Relaxed structures from a DFT study of interstitial H in amorphous In-Ga-Mg oxide (In:Ga:Mg = 1:1:1)

They can include metastable forms and reference structures, such as a clean host or a free molecule. Learned potentials proposed many of the starting structures, and made any amorphous part.

A periodic cell (Ga22In22Mg22O88), relaxed in r2SCAN:
154
Lattice="12.3626 0 0 0 12.3626 0 0 0 12.3626" pbc="T T T"
O 4.897 3.395 0.347
Mg 2.715 2.943 0.45
Ga 5.042 5.236 0.607
O 6.681 6.078 0.655
In 3.146 9.257 0.696
O 9.032 4.489 1.047
Ga 10.684 5.423 0.986
Ga 0.13 8.248 0.979
O 5.967 0.723 1.183
O 0.119 6.429 1.199
O 5.015 8.422 1.185
O 10.858 9.068 1.157
In 6.826 9.698 1.167
Mg 4.295 12.082 1.196
Mg 10.935 11.083 1.363
O 8.329 8.241 1.519
O 0.579 11.595 1.478
Mg 12.204 2.878 1.598
O 8.403 11.132 1.595
O 3.463 1.46 1.689
In 8.025 0.879 1.94
O 9.96 1.891 1.887
Ga 5.241 2.312 1.907
Mg 1.918 5.509 1.903
O 3.943 5.954 1.934
O 1.709 3.607 1.976
O 1.587 8.96 2.038
Mg 7.91 6.256 2.177
O 7.106 2.671 2.505
O 9.952 6.485 2.612
Ga 9.889 8.32 2.617
O 11.366 4.415 2.677
Ga 1.683 10.84 2.739
O 3.565 10.916 2.653
Ga 4.833 7.397 2.77
Mg 9.355 3.688 2.851
O 6.403 10.096 3.228
O 0.087 1.867 3.332
In 2.218 2.082 3.318
O 10.616 11.25 3.275
Ga 11.687 6.194 3.439
Ga 8.696 10.905 3.409
O 4.746 3.209 3.481
O 6.5 7.187 3.528
O 1.26 6.226 3.691
O 11.664 8.126 3.699
O 7.924 4.846 3.788
In 10.641 0.926 3.853
Mg 1.4 8.216 3.858
O 3.638 8.166 3.914
O 8.446 0.259 4.03
Ga 4.991 10.972 4.013
Ga 6.572 3.424 4.118
O 9.116 9.243 4.084
O 0.81 10.473 4.293
Mg 12.027 3.536 4.382
O 5.46 0.33 4.484
Mg 11.145 9.843 4.619
O 10.068 2.864 4.657
Mg 7.232 8.892 4.719
O 2.326 0.518 4.75
O 1.928 3.498 4.924
Mg 3.894 4.335 4.878
Ga 7.097 6.048 4.936
O 11.589 5.355 5.197
O 5.786 4.829 5.311
Ga 0.896 11.938 5.483
Mg 7.235 0.221 5.64
Ga 3.528 8.759 5.647
O 4.124 10.523 5.644
O 11.575 0.326 5.724
O 7.219 2.525 5.671
In 1.285 5.927 5.821
O 1.775 8.212 5.806
O 6.939 10.519 5.807
In 4.068 0.708 5.957
O 7.491 7.411 6.028
Ga 8.956 3.103 6.093
O 3.29 5.673 6.243
O 4.171 2.923 6.386
O 10.986 9.72 6.575
Ga 2.288 2.996 6.716
O 8.62 4.837 6.826
In 10.518 5.959 6.84
O 1.324 11.007 6.998
In 5.915 3.83 7.18
O 4.469 8.287 7.158
In 0.459 9.002 7.205
O 8.419 0.286 7.259
O 0.959 4.119 7.275
In 5.663 10.237 7.336
O 0.126 6.833 7.408
O 2.539 1.32 7.515
O 5.44 0.325 7.559
In 10.45 0.454 7.551
O 9.993 2.621 7.589
Ga 4.076 6.542 7.666
O 9.708 7.455 7.95
O 5.717 5.782 8.079
In 7.553 6.973 8.064
Mg 11.836 3.189 8.223
In 9.639 9.58 8.177
O 12.232 1.259 8.527
O 7.602 9.136 8.48
O 7.033 2.879 8.618
Mg 7.132 0.764 8.658
O 10.838 4.92 8.742
Mg 0.787 5.477 8.723
In 1.395 12.136 8.683
In 4.176 1.321 9.027
In 8.856 3.947 9.02
O 2.729 6.329 9.029
O 10.412 11.341 9.108
O 0.862 9.397 9.189
O 5.383 10.289 9.349
O 4.24 3.355 9.501
O 8.31 5.953 9.748
O 3.128 12.131 9.774
O 0.623 3.634 9.902
In 10.448 6.72 9.926
Ga 7.027 9.952 10.078
O 7.768 11.692 10.202
Mg 3.428 4.954 10.312
In 1.856 7.913 10.277
O 10.205 8.795 10.286
O 5.827 1.224 10.425
O 0.27 6.394 10.433
In 12.239 1.775 10.648
In 6.018 3.351 10.645
In 11.756 10.193 10.588
O 10.194 1.721 10.67
Mg 4.079 10.695 10.695
O 0.535 12.003 10.7
Ga 9.445 12.357 10.886
O 8.028 3.648 11.024
O 3.674 8.627 11.129
O 4.975 5.711 11.158
Ga 0.543 4.776 11.395
O 7.241 8.758 11.454
Ga 6.597 0.182 11.741
Mg 5.582 7.554 11.705
Mg 8.172 5.463 11.804
O 0.85 8.991 11.832
O 2.294 4.766 11.941
O 10.472 11.255 11.887
O 9.911 6.546 11.969
Mg 9.288 8.474 12.115
O 5.648 10.968 12.138
O 8.243 0.946 12.16
O 1.149 1.707 12.325
Mg 9.329 2.729 12.291
O 11.545 3.973 12.338
Ga 1.427 12.221 12.32
O 2.982 11.245 12.351

A periodic cell (Ga22HIn22Mg22O88, charge -1), relaxed in r2SCAN:
155
Lattice="12.3626 0 0 0 12.3626 0 0 0 12.3626" pbc="T T T"
Mg 9.341 2.857 0.026
O 11.51 3.949 0.031
O 3.005 11.17 0.013
O 4.886 3.384 0.37
Mg 2.687 2.889 0.46
In 3.079 9.125 0.528
Ga 5.071 5.217 0.585
O 6.676 6.114 0.664
Ga 10.676 5.442 1.026
Ga 0.161 8.234 1.016
O 9.002 4.547 1.144
O 10.883 9.069 1.124
In 6.854 9.731 1.125
O 0.101 6.402 1.219
O 4.994 8.458 1.168
Mg 4.266 12.041 1.245
O 5.941 0.692 1.322
Mg 10.937 11.078 1.288
O 0.59 11.549 1.397
O 8.325 8.241 1.519
O 8.463 11.191 1.509
O 3.445 1.439 1.726
Mg 12.157 2.882 1.678
O 3.929 5.912 1.849
O 9.954 1.945 1.938
Ga 5.197 2.322 1.938
Mg 1.908 5.457 1.866
In 8.008 0.923 2.039
O 1.678 3.553 1.98
O 1.635 8.978 2.074
Mg 7.906 6.254 2.212
O 7.049 2.704 2.548
Ga 9.896 8.325 2.603
O 11.356 4.416 2.723
O 9.949 6.497 2.658
Ga 4.826 7.337 2.69
Ga 1.7 10.814 2.679
O 3.59 10.962 2.782
Mg 9.374 3.747 2.935
O 6.606 10.253 3.205
O 10.596 11.28 3.197
O 0.099 1.852 3.385
In 2.249 2.11 3.385
Ga 11.706 6.205 3.441
Ga 8.653 10.879 3.352
O 4.68 3.187 3.529
O 6.47 7.172 3.518
O 11.753 8.144 3.561
O 1.255 6.16 3.686
O 7.911 4.87 3.833
O 3.535 7.835 3.843
Mg 1.501 8.133 3.829
In 10.63 0.93 3.866
O 9.11 9.228 4.046
Ga 5.027 10.863 4.007
O 8.453 0.236 4.058
Ga 6.543 3.453 4.159
O 0.812 10.622 4.247
Mg 12.034 3.557 4.429
Mg 11.259 9.871 4.427
O 10.072 2.886 4.696
Mg 7.105 8.922 4.733
O 5.496 0.078 4.804
O 2.343 0.671 4.947
O 1.814 3.588 4.937
Mg 3.871 4.41 4.908
Ga 7.046 6.047 4.978
O 11.566 5.41 5.214
O 5.025 9.505 5.286
O 5.781 4.781 5.369
Ga 0.866 12.021 5.477
Mg 7.33 0.243 5.723
O 11.53 0.371 5.739
O 7.259 2.535 5.675
Ga 3.691 8.176 5.65
In 1.271 5.929 5.834
O 1.816 8.255 5.771
Ga 8.969 3.195 6.129
O 3.36 5.967 6.139
O 7.351 7.439 6.064
In 4.067 0.614 6.224
O 7.507 10.4 6.16
O 4.009 3.036 6.344
O 10.998 9.509 6.272
Ga 2.195 2.95 6.695
O 8.651 4.935 6.82
In 10.518 6.09 6.841
O 1.238 11.054 6.987
H 4.154 11.248 7.024
In 0.432 9.037 7.14
In 5.853 3.517 7.214
O 0.948 4.151 7.301
In 5.703 9.948 7.336
O 8.375 0.431 7.368
O 0.153 6.864 7.422
O 4.368 8.181 7.418
In 9.207 9.688 7.357
In 10.413 0.501 7.57
O 10.009 2.694 7.614
O 5.501 1.196 7.672
O 2.479 1.396 7.68
Ga 4.114 6.393 7.815
O 9.633 7.583 7.901
O 5.731 5.587 8.109
In 7.526 6.867 8.074
Mg 11.826 3.217 8.247
O 7.434 9 8.526
O 12.168 1.256 8.57
O 10.356 11.034 8.603
O 7.146 2.994 8.741
O 10.849 5.014 8.742
In 1.407 12.143 8.68
Mg 7.113 0.861 8.799
Mg 0.726 5.483 8.754
In 8.923 4.014 9.09
O 2.693 6.22 9.067
In 4.1 1.397 9.228
O 0.794 9.369 9.165
O 5.579 10.692 9.297
O 4.217 3.41 9.612
O 8.339 6.005 9.792
O 0.552 3.642 9.938
In 10.437 6.829 9.914
O 3.094 12.141 9.876
Ga 7.13 10.035 10.062
In 1.879 7.915 10.178
In 11.486 10.299 10.223
O 7.84 11.792 10.324
Mg 3.372 4.942 10.42
O 0.25 6.406 10.449
O 5.823 1.313 10.545
O 10.2 8.773 10.485
In 6.063 3.463 10.635
O 0.476 11.915 10.617
In 12.22 1.758 10.667
Mg 4.188 10.709 10.662
O 10.172 1.798 10.759
O 3.811 8.643 10.948
O 8.064 3.727 11.104
O 4.985 5.713 11.148
Ga 9.331 0.186 11.178
Ga 0.478 4.799 11.425
O 7.233 8.831 11.459
Mg 5.595 7.585 11.66
Mg 8.192 5.521 11.846
O 10.508 11.368 11.803
Ga 6.539 0.257 11.851
O 1.157 8.769 11.932
O 2.226 4.749 12.005
O 9.926 6.516 11.995
O 1.24 1.608 12.214
Mg 9.31 8.444 12.166
O 5.642 11.019 12.176
Ga 1.436 12.108 12.206
O 8.148 1.13 12.29

A periodic cell (Ga22HIn22Mg22O88, charge -1), relaxed in HSE06:
155
Lattice="12.3626 0 0 0 12.3626 0 0 0 12.3626" pbc="T T T"
Mg 9.339 2.857 0.029
O 11.52 3.963 0.05
O 3.021 11.165 0.014
O 4.902 3.399 0.374
Mg 2.676 2.886 0.459
In 3.083 9.124 0.51
Ga 5.07 5.235 0.578
O 6.683 6.109 0.661
Ga 10.671 5.448 1.025
Ga 0.176 8.226 1.043
O 9.005 4.544 1.14
O 10.901 9.064 1.123
In 6.849 9.73 1.123
O 4.983 8.462 1.164
O 5.926 0.71 1.313
O 0.093 6.402 1.256
Mg 10.992 11.065 1.275
Mg 4.259 12.056 1.254
O 0.621 11.549 1.379
O 8.331 8.258 1.508
O 8.419 11.21 1.501
Mg 12.136 2.916 1.705
O 3.44 1.458 1.751
O 3.925 5.917 1.845
Ga 5.191 2.339 1.944
Mg 1.906 5.448 1.875
In 7.995 0.932 2.043
O 9.936 1.949 1.957
O 1.663 3.547 1.976
O 1.656 8.988 2.08
Mg 7.908 6.261 2.2
O 7.042 2.696 2.562
O 9.949 6.506 2.649
Ga 9.901 8.329 2.592
O 11.34 4.425 2.741
Ga 4.816 7.339 2.683
Ga 1.713 10.816 2.677
O 3.593 10.992 2.8
Mg 9.366 3.752 2.939
O 6.6 10.246 3.203
O 10.598 11.29 3.168
Ga 8.662 10.884 3.324
O 0.086 1.865 3.392
In 2.228 2.117 3.392
Ga 11.708 6.213 3.434
O 4.69 3.208 3.534
O 6.463 7.18 3.503
O 11.761 8.151 3.545
O 1.254 6.157 3.696
O 7.9 4.879 3.827
Mg 1.514 8.121 3.826
In 10.624 0.934 3.86
O 3.545 7.835 3.854
O 8.455 0.227 4.05
O 9.118 9.242 4.025
Ga 5.035 10.869 4.012
Ga 6.541 3.463 4.162
O 0.809 10.659 4.237
Mg 12.015 3.566 4.439
Mg 11.269 9.883 4.413
O 10.066 2.883 4.706
Mg 7.116 8.93 4.729
O 5.497 0.073 4.829
O 1.821 3.588 4.94
Mg 3.874 4.407 4.926
O 2.33 0.708 4.984
Ga 7.026 6.061 4.953
O 11.562 5.423 5.213
O 5.02 9.523 5.299
O 5.781 4.792 5.371
Ga 0.86 12.031 5.488
Mg 7.339 0.223 5.715
O 11.512 0.362 5.731
O 7.257 2.556 5.681
Ga 3.685 8.198 5.653
In 1.269 5.921 5.83
O 1.816 8.277 5.765
Ga 8.969 3.185 6.141
O 3.341 5.962 6.148
O 7.362 7.433 6.051
In 4.068 0.604 6.241
O 7.516 10.384 6.172
O 11.005 9.494 6.255
O 4.011 3.053 6.371
Ga 2.196 2.948 6.694
O 8.672 4.922 6.843
In 10.53 6.077 6.85
O 1.209 11.063 7.003
H 4.13 11.249 7.031
In 0.429 9.031 7.133
In 5.86 3.528 7.21
O 0.934 4.134 7.296
In 9.217 9.66 7.337
In 5.717 9.931 7.336
O 8.372 0.443 7.356
O 0.165 6.852 7.406
O 4.376 8.176 7.405
In 10.405 0.492 7.56
O 10.001 2.684 7.633
O 5.486 1.204 7.685
O 2.483 1.411 7.699
Ga 4.11 6.394 7.811
O 9.638 7.572 7.886
O 5.732 5.596 8.095
In 7.53 6.869 8.062
Mg 11.816 3.209 8.255
O 7.445 8.991 8.524
O 12.153 1.239 8.573
O 10.344 11.017 8.568
O 7.136 3.001 8.739
O 10.842 5.016 8.744
Mg 0.729 5.474 8.745
In 1.418 12.159 8.678
Mg 7.111 0.867 8.786
In 8.903 4.038 9.065
O 2.7 6.218 9.072
In 4.1 1.406 9.237
O 0.762 9.323 9.162
O 5.589 10.677 9.283
O 4.227 3.399 9.678
O 8.342 6.01 9.777
O 0.526 3.622 9.938
In 10.437 6.819 9.916
O 3.101 12.142 9.868
Ga 7.14 10.035 10.056
In 1.874 7.904 10.176
In 11.462 10.299 10.188
O 7.852 11.786 10.333
Mg 3.385 4.952 10.436
O 0.25 6.386 10.442
O 5.833 1.293 10.54
O 10.215 8.756 10.484
O 0.478 11.883 10.6
In 12.226 1.738 10.661
In 6.078 3.418 10.654
Mg 4.201 10.71 10.652
O 10.199 1.765 10.823
O 3.801 8.661 10.931
O 8.069 3.729 11.089
Ga 9.328 0.171 11.218
O 4.962 5.764 11.165
Ga 0.478 4.78 11.413
O 7.225 8.839 11.456
Mg 5.584 7.609 11.652
Mg 8.189 5.521 11.839
O 10.506 11.336 11.801
Ga 6.54 0.25 11.858
O 2.219 4.733 11.998
O 9.922 6.51 11.989
O 1.191 8.702 11.957
O 1.292 1.586 12.15
Mg 9.319 8.441 12.16
O 5.648 11.02 12.181
Ga 1.455 12.094 12.176
O 8.139 1.133 12.299

A periodic cell (Ga22HIn22Mg22O88, charge +1), relaxed in r2SCAN:
155
Lattice="12.3626 0 0 0 12.3626 0 0 0 12.3626" pbc="T T T"
O 1.126 1.73 0.009
O 2.988 11.262 0.021
Ga 1.428 12.243 0.011
O 4.88 3.459 0.357
Mg 2.706 2.97 0.463
Ga 5.032 5.307 0.622
O 6.691 6.092 0.653
In 3.118 9.26 0.693
O 9.043 4.512 1.043
Ga 10.701 5.441 0.974
Ga 0.155 8.252 0.989
In 6.872 9.719 1.094
O 5.976 0.734 1.19
O 0.128 6.438 1.198
O 5.023 8.459 1.192
O 10.888 9.065 1.19
Mg 4.315 12.067 1.238
Mg 10.878 11.082 1.391
O 8.351 8.254 1.494
O 8.469 11.158 1.521
O 0.578 11.578 1.512
Mg 12.23 2.885 1.592
O 3.466 1.463 1.674
Ga 5.256 2.347 1.841
In 8.052 0.902 1.904
O 9.973 1.906 1.877
Mg 1.912 5.552 1.949
O 1.741 3.639 2.015
O 3.988 5.999 2.054
O 1.62 8.928 2.116
Mg 7.955 6.212 2.153
O 7.112 2.71 2.453
O 9.961 6.49 2.591
Ga 9.862 8.334 2.64
O 11.386 4.418 2.681
O 3.573 10.927 2.713
Mg 9.405 3.688 2.836
Ga 4.966 7.447 2.782
Ga 1.696 10.849 2.773
O 6.533 10.209 3.141
O 0.09 1.856 3.327
In 2.217 2.067 3.319
O 10.536 11.259 3.296
Ga 8.545 10.902 3.365
Ga 11.648 6.184 3.467
O 6.637 7.13 3.487
O 4.788 2.95 3.577
O 1.227 6.333 3.702
In 10.619 0.915 3.836
O 8.005 4.799 3.82
O 11.517 8.128 3.811
Mg 1.096 8.342 3.932
O 8.354 0.269 4.003
H 5.193 1.041 3.98
Ga 6.642 3.396 4.111
O 4.356 8.608 4.113
O 9.049 9.267 4.094
Ga 4.982 10.641 4.091
O 0.746 10.451 4.291
Mg 12.034 3.513 4.379
O 5.368 0.263 4.54
O 10.089 2.845 4.648
Mg 7.184 8.824 4.673
Mg 10.984 9.89 4.675
O 2.261 0.502 4.763
O 1.951 3.506 4.923
Mg 3.933 4.257 4.886
Ga 7.164 6.005 4.947
O 11.6 5.326 5.204
O 5.821 4.782 5.257
Ga 0.819 11.917 5.484
Mg 7.23 0.228 5.67
O 11.514 0.306 5.726
O 7.252 2.48 5.668
O 1.812 8.236 5.747
O 6.661 10.496 5.656
In 1.319 5.896 5.795
Ga 3.526 8.817 5.752
O 3.997 10.641 5.782
O 7.455 7.402 6.033
In 3.895 0.468 6.1
Ga 8.979 3.119 6.073
O 3.342 5.716 6.175
O 4.168 2.889 6.428
O 10.995 9.741 6.621
Ga 2.301 2.983 6.719
O 8.63 4.848 6.793
In 10.54 5.975 6.833
O 1.311 11.017 7.001
In 5.92 3.8 7.162
In 0.476 9.002 7.205
O 8.397 0.16 7.275
O 0.979 4.118 7.272
O 4.429 8.317 7.266
O 0.168 6.845 7.371
In 5.67 10.219 7.394
O 5.437 0.311 7.563
In 10.431 0.446 7.57
O 2.503 1.315 7.557
O 9.974 2.603 7.587
Ga 4.089 6.527 7.662
O 9.721 7.464 7.949
O 5.729 5.759 8.052
In 7.561 6.976 8.058
Mg 11.843 3.184 8.221
In 9.667 9.589 8.226
O 7.604 9.17 8.442
O 12.221 1.254 8.537
O 7.043 2.863 8.609
Mg 7.131 0.744 8.671
O 10.849 4.921 8.719
Mg 0.804 5.481 8.712
In 1.373 12.12 8.713
In 8.859 3.949 9.008
O 2.737 6.315 9.014
In 4.173 1.337 9.05
O 10.427 11.36 9.146
O 0.872 9.404 9.198
O 5.407 10.308 9.39
O 4.246 3.361 9.551
O 8.319 5.958 9.731
O 3.14 12.114 9.751
O 0.634 3.643 9.905
In 10.463 6.719 9.917
Ga 7.061 9.966 10.075
O 7.789 11.699 10.216
Mg 3.426 4.965 10.334
In 1.887 7.916 10.268
O 10.24 8.802 10.29
O 5.832 1.222 10.427
O 0.284 6.41 10.418
In 6.039 3.341 10.643
In 11.788 10.206 10.619
O 10.206 1.74 10.668
In 12.25 1.79 10.661
Mg 4.087 10.715 10.719
O 0.559 12.021 10.736
Ga 9.474 0.006 10.891
O 8.033 3.671 11.016
O 3.689 8.654 11.129
O 4.918 5.798 11.193
Ga 0.549 4.795 11.394
O 7.264 8.756 11.43
Ga 6.614 0.184 11.739
Mg 5.558 7.613 11.679
Mg 8.173 5.488 11.79
O 0.92 8.995 11.867
O 10.499 11.265 11.896
O 2.291 4.789 11.962
O 9.925 6.551 11.952
O 8.246 0.984 12.137
Mg 9.33 8.476 12.118
O 5.658 10.982 12.14
Mg 9.348 2.758 12.276
O 11.553 3.989 12.337

A periodic cell (Ga22HIn22Mg22O88, charge +1), relaxed in HSE06:
155
Lattice="12.3626 0 0 0 12.3626 0 0 0 12.3626" pbc="T T T"
O 3 11.267 0.023
O 4.892 3.482 0.363
Mg 2.691 2.97 0.469
Ga 5.024 5.336 0.616
O 6.693 6.093 0.642
In 3.078 9.251 0.618
O 9.038 4.516 1.048
Ga 10.692 5.448 0.975
Ga 0.162 8.248 0.989
In 6.856 9.721 1.098
O 5.945 0.753 1.203
O 0.118 6.442 1.233
O 4.986 8.485 1.176
O 10.895 9.061 1.165
Mg 4.295 12.079 1.262
Mg 10.947 11.064 1.369
O 8.349 8.273 1.479
O 8.409 11.191 1.504
O 0.601 11.566 1.494
Mg 12.232 2.916 1.607
O 3.452 1.487 1.697
In 8.019 0.922 1.947
O 9.937 1.912 1.907
Ga 5.234 2.372 1.856
O 1.733 3.642 2.022
Mg 1.914 5.55 1.97
O 3.98 6.019 2.049
Mg 7.945 6.221 2.141
O 1.642 8.931 2.107
O 7.088 2.715 2.47
O 9.951 6.494 2.583
Ga 9.866 8.333 2.611
O 11.373 4.426 2.69
O 3.569 10.974 2.747
Ga 4.941 7.476 2.767
Ga 1.711 10.832 2.758
Mg 9.4 3.707 2.85
O 6.524 10.201 3.15
O 10.537 11.274 3.249
O 0.08 1.871 3.331
In 2.202 2.077 3.334
Ga 8.56 10.905 3.332
Ga 11.655 6.197 3.448
O 6.614 7.149 3.471
O 4.787 2.962 3.598
O 1.232 6.333 3.713
O 11.538 8.138 3.743
In 10.616 0.92 3.83
O 7.986 4.814 3.817
Mg 1.111 8.337 3.923
O 8.359 0.252 4.012
H 5.204 1.032 3.999
Ga 6.637 3.406 4.124
O 4.334 8.623 4.107
O 9.061 9.277 4.058
Ga 4.971 10.64 4.089
O 0.753 10.465 4.274
Mg 12.007 3.526 4.38
O 5.369 0.259 4.562
Mg 11.009 9.891 4.621
O 10.085 2.842 4.664
Mg 7.204 8.839 4.669
O 2.249 0.539 4.807
O 1.965 3.508 4.931
Mg 3.935 4.255 4.917
Ga 7.131 6.027 4.918
O 11.598 5.343 5.195
O 5.821 4.789 5.268
Ga 0.815 11.913 5.484
Mg 7.241 0.2 5.681
O 11.491 0.269 5.712
O 7.256 2.494 5.674
O 1.814 8.252 5.74
O 6.678 10.487 5.679
In 1.318 5.889 5.792
Ga 3.527 8.818 5.755
O 4.013 10.639 5.796
O 7.463 7.397 6.02
In 3.897 0.459 6.111
Ga 8.983 3.104 6.095
O 3.333 5.732 6.175
O 4.168 2.919 6.472
O 11.002 9.615 6.533
Ga 2.299 2.977 6.722
O 8.656 4.83 6.822
In 10.563 5.952 6.844
O 1.285 11.021 7.01
In 5.935 3.803 7.163
In 0.477 8.992 7.192
O 8.4 0.167 7.286
O 0.97 4.099 7.273
O 4.431 8.315 7.265
O 0.187 6.822 7.362
In 5.676 10.198 7.394
O 5.425 0.336 7.57
In 10.432 0.426 7.57
O 2.514 1.319 7.566
O 9.97 2.584 7.612
Ga 4.091 6.522 7.664
O 9.726 7.426 7.947
O 5.736 5.761 8.039
In 7.571 6.966 8.044
Mg 11.835 3.176 8.234
In 9.694 9.532 8.155
O 7.635 9.154 8.44
O 12.21 1.246 8.55
O 7.041 2.867 8.614
Mg 7.134 0.74 8.673
O 10.841 4.914 8.73
Mg 0.815 5.468 8.707
In 1.375 12.134 8.704
In 8.846 3.971 8.995
O 2.747 6.297 9.018
O 10.555 11.234 8.989
In 4.177 1.339 9.053
O 0.86 9.348 9.184
O 5.468 10.358 9.383
O 4.262 3.339 9.623
O 8.315 5.96 9.723
O 3.14 12.118 9.742
O 0.606 3.615 9.91
In 10.465 6.707 9.922
Ga 7.119 9.98 10.061
In 1.89 7.898 10.248
O 10.243 8.776 10.29
O 7.847 11.71 10.253
O 5.846 1.191 10.421
Mg 3.441 4.963 10.356
O 0.288 6.388 10.413
In 11.761 10.207 10.546
In 12.249 1.763 10.661
In 6.064 3.284 10.661
Mg 4.116 10.731 10.7
O 0.563 11.994 10.722
O 10.221 1.716 10.76
O 8.038 3.675 11.009
Ga 9.418 0.059 11.065
O 3.688 8.688 11.072
O 4.858 5.882 11.224
Ga 0.543 4.773 11.383
O 7.258 8.779 11.428
Mg 5.537 7.661 11.664
Ga 6.584 0.187 11.775
Mg 8.164 5.493 11.784
O 9.919 6.541 11.946
O 0.958 8.96 11.869
O 10.509 11.253 11.882
O 2.278 4.76 11.952
Mg 9.324 8.467 12.102
O 8.194 1.033 12.186
O 5.654 10.99 12.156
O 1.137 1.713 12.35
Mg 9.344 2.791 12.311
O 11.554 4.002 12.357
Ga 1.435 12.231 12.351

A periodic cell (Ga22HIn22Mg22O88, charge +1), relaxed in r2SCAN:
155
Lattice="12.3626 0 0 0 12.3626 0 0 0 12.3626" pbc="T T T"
Mg 9.266 2.837 0.032
O 11.539 3.962 0.011
Mg 2.694 2.908 0.385
O 4.915 3.364 0.368
In 3.061 9.133 0.537
Ga 5.086 5.215 0.61
O 6.69 6.116 0.625
Ga 10.688 5.433 0.987
Ga 0.18 8.204 1.025
O 9.013 4.531 1.105
O 10.907 9.045 1.132
O 0.124 6.382 1.244
O 4.978 8.454 1.173
In 6.809 9.703 1.241
Mg 4.259 12.026 1.223
Mg 11.066 11.036 1.281
O 0.627 11.548 1.402
O 3.457 1.44 1.578
Mg 12.256 2.903 1.612
O 8.343 8.244 1.551
O 8.338 11.171 1.604
O 9.885 1.922 1.932
Mg 1.962 5.474 1.875
O 3.988 5.933 1.94
Ga 5.14 2.328 1.959
O 1.765 3.572 1.966
O 5.838 0.485 2.145
In 7.986 0.922 2.063
O 1.65 8.934 2.086
Mg 7.933 6.226 2.157
O 6.99 2.762 2.419
O 9.977 6.454 2.64
Ga 9.935 8.28 2.595
O 11.413 4.39 2.706
Ga 1.697 10.79 2.683
O 3.546 10.957 2.723
Ga 4.851 7.41 2.761
Mg 9.451 3.763 2.917
H 5.74 0.438 3.179
O 10.69 11.287 3.17
O 0.129 1.857 3.312
In 2.265 2.071 3.317
O 6.363 10.005 3.34
Ga 11.768 6.177 3.406
Ga 8.83 10.911 3.358
O 6.532 7.15 3.477
O 4.643 3.045 3.603
O 11.772 8.107 3.569
O 1.343 6.179 3.708
In 10.687 0.947 3.845
O 7.956 4.82 3.814
Mg 1.53 8.158 3.869
O 3.71 8.162 3.981
O 9.186 9.248 4.035
Ga 4.88 10.822 4.027
O 8.515 0.222 4.08
Ga 6.567 3.438 4.097
O 0.858 10.531 4.268
Mg 12.095 3.536 4.421
Mg 11.312 9.842 4.416
O 5.556 0.13 4.6
O 10.114 2.873 4.693
Mg 7.309 8.863 4.677
O 2.415 0.536 4.782
O 1.898 3.477 4.949
Mg 3.842 4.348 4.894
Ga 7.092 6.042 4.907
O 5.759 4.826 5.236
O 11.604 5.394 5.197
Ga 0.943 11.963 5.475
O 7.233 2.532 5.64
Mg 7.327 0.146 5.684
O 11.626 0.376 5.708
O 1.784 8.233 5.836
Ga 3.572 8.648 5.757
O 4.316 10.368 5.753
In 1.277 5.954 5.861
In 4.133 0.803 5.962
O 7.446 7.409 6.008
Ga 8.97 3.137 6.098
O 7.427 10.352 6.099
O 3.296 5.715 6.247
O 10.989 9.575 6.263
O 4.154 2.96 6.431
Ga 2.256 2.997 6.743
O 8.591 4.868 6.822
In 10.507 6.05 6.814
O 1.298 11.013 6.999
In 5.958 3.827 7.115
In 0.367 9.032 7.189
O 8.434 0.334 7.282
O 0.943 4.135 7.294
O 4.482 8.244 7.309
O 0.114 6.864 7.428
In 9.241 9.715 7.377
In 5.76 10.133 7.403
O 5.459 0.383 7.537
In 10.472 0.474 7.522
O 2.52 1.326 7.533
O 9.972 2.648 7.619
Ga 4.077 6.478 7.733
O 9.655 7.575 7.865
In 7.553 6.917 8.04
O 5.727 5.717 8.081
Mg 11.807 3.221 8.231
O 7.494 9.035 8.49
Mg 7.127 0.855 8.614
O 12.177 1.273 8.572
O 7.035 2.933 8.611
O 10.411 11.043 8.611
O 10.813 4.993 8.711
Mg 0.723 5.486 8.741
In 1.377 12.148 8.679
In 4.153 1.313 9.031
In 8.86 4 9.028
O 2.706 6.276 9.046
O 0.777 9.37 9.193
O 5.577 10.56 9.422
O 4.167 3.316 9.589
O 8.318 5.993 9.752
O 3.104 12.123 9.797
O 0.546 3.647 9.922
In 10.425 6.823 9.894
Ga 7.19 9.923 10.075
In 1.862 7.907 10.205
In 11.484 10.275 10.264
O 7.899 11.713 10.27
O 5.859 1.263 10.354
Mg 3.38 4.932 10.353
O 0.235 6.411 10.435
O 10.129 8.779 10.453
In 6.004 3.427 10.606
O 0.449 11.94 10.638
In 12.192 1.785 10.674
Mg 4.112 10.688 10.671
O 10.141 1.76 10.853
O 8.018 3.681 11.03
O 3.795 8.624 10.976
O 4.989 5.649 11.148
Ga 9.337 0.157 11.237
Ga 0.497 4.81 11.404
Ga 6.612 0.094 11.503
O 7.204 8.836 11.532
Mg 5.581 7.556 11.681
Mg 8.182 5.496 11.792
O 1.124 8.794 11.935
O 10.455 11.295 11.856
O 2.252 4.77 11.967
O 9.916 6.513 11.974
Mg 9.304 8.445 12.181
Ga 1.439 12.145 12.21
O 7.988 1.051 12.301
O 1.17 1.642 12.262
O 2.991 11.172 12.334
O 5.625 11.18 12.305
